First-principles data

monoclinic PuCs$_{2}$O$_{2}$Cl$_{4}$(001) slab in C2/m, #12, d$_{slab}$ = 17.7 Å; PBEsol; nearest-neighbor distance averaged over all atoms: 2.508 Å; height difference between the highest and lowest nuclei in the film: 14.85 Å; minimum atomic pair distance r$_{min}$: 1.750 Å
orthorhombic PtRh$_{5}$Cr$_{6}$(001) slab in Immm, #71, d$_{slab}$ = 5.6 Å; PBEsol (remark: doubtful); nearest-neighbor distance averaged over all atoms: 2.572 Å; height difference between the highest and lowest nuclei in the film: 3.773 Å; minimum atomic pair distance r$_{min}$: 2.545 Å
monoclinic Sn$_{2}$TaS$_{4}$Se$_{2}$ in Cm, #8, two-dimensional crystal, 2 layers thick; rVV10; nearest-neighbor distance averaged over all atoms: 2.550 Å; out-of-plane distance between the outermost atoms: 9.274 Å; avg. interlayer spacing: 5.966 Å
tetragonal Ga$_{4}$CuRh$_{3}$(100) slab in I4/mmm, #139, d$_{slab}$ = 10.1 Å; PBEsol; nearest-neighbor distance averaged over all atoms: 2.526 Å; height difference between the highest and lowest nuclei in the film: 8.503 Å; minimum atomic pair distance r$_{min}$: 2.471 Å
trigonal AgCo(10-10) slab in P-3m1, #164, d$_{slab}$ = 7.0 Å; r2SCAN; nearest-neighbor distance averaged over all atoms: 2.531 Å; height difference between the highest and lowest nuclei in the film: 5.687 Å; minimum atomic pair distance r$_{min}$: 2.345 Å
rhombohedral SrLi$_{4}$As$_{2}$(11-20) slab in R-3m, #166, d$_{slab}$ = 8.7 Å; HSE06; nearest-neighbor distance averaged over all atoms: 2.594 Å; height difference between the highest and lowest nuclei in the film: 6.800 Å; minimum atomic pair distance r$_{min}$: 2.405 Å
monoclinic CuAg$_{4}$(100) slab in C2/m, #12, d$_{slab}$ = 9.4 Å; r2SCAN; nearest-neighbor distance averaged over all atoms: 2.691 Å; height difference between the highest and lowest nuclei in the film: 8.538 Å; minimum atomic pair distance r$_{min}$: 2.474 Å
WMo2ReSe8 in Pm, sheet, 3 layers; r²SCAN+D3(BJ); nearest-neighbor distance averaged over all atoms: 2.515 Å; out-of-plane distance between the outermost atoms: 16.23 Å; avg. interlayer spacing: 6.454 Å
monoclinic In$_{3}$Ag$_{8}$(100) slab in C2/m, #12, d$_{slab}$ = 4.5 Å; r2SCAN; nearest-neighbor distance averaged over all atoms: 2.834 Å; height difference between the highest and lowest nuclei in the film: 3.335 Å; minimum atomic pair distance r$_{min}$: 2.775 Å
tetragonal TaYGe(100) slab in P4/nmm, #129, d$_{slab}$ = 6.0 Å; r2SCAN; nearest-neighbor distance averaged over all atoms: 2.815 Å; height difference between the highest and lowest nuclei in the film: 4.199 Å; minimum atomic pair distance r$_{min}$: 2.738 Å
CaScSe2 in R-3m, (11-20) surface, 3.9 Å film; r2SCAN; nearest-neighbor distance averaged over all atoms: 2.642 Å; height difference between the highest and lowest nuclei in the film: 2.303 Å; minimum atomic pair distance r$_{min}$: 2.583 Å
Mo2RuTe4 in P-1, (100) surface, 13.8 Å film; r2SCAN; nearest-neighbor distance averaged over all atoms: 2.668 Å; height difference between the highest and lowest nuclei in the film: 12.51 Å; minimum atomic pair distance r$_{min}$: 2.615 Å
PtCo, slab model of the (10-10) surface, approximately 9 Å thick, with Pd on the outermost Pt sites; PBEsol; nearest-neighbor distance averaged over all atoms: 2.467 Å; out-of-plane distance between the outermost atoms: 7.354 Å; separation between a replacement atom and the closest atom in the rest of the thin film: 2.565 Å
hexagonal Al$_{3}$AuRh$_{2}$Zr$_{3}$(10-10) slab in P-62m, #189, d$_{slab}$ = 12.5 Å; r2SCAN; nearest-neighbor distance averaged over all atoms: 2.655 Å; height difference between the highest and lowest nuclei in the film: 11.02 Å; minimum atomic pair distance r$_{min}$: 2.579 Å
triclinic Ag$_{2}$Au$_{8}$Cr(001) slab in P-1, #2, d$_{slab}$ = 7.6 Å; PBEsol (remark: not the ground state); nearest-neighbor distance averaged over all atoms: 2.752 Å; height difference between the highest and lowest nuclei in the film: 6.450 Å; minimum atomic pair distance r$_{min}$: 2.721 Å
AlZnZr$_{2}$, slab model of the (010) surface, approximately 8 Å thick, indexed in the ordered unit cell, with Mg on the outermost Al sites; PBEsol; nearest-neighbor distance averaged over all atoms: 2.701 Å; out-of-plane distance between the outermost atoms: 7.451 Å; separation between a replacement atom and the closest atom in the rest of the thin film: 2.709 Å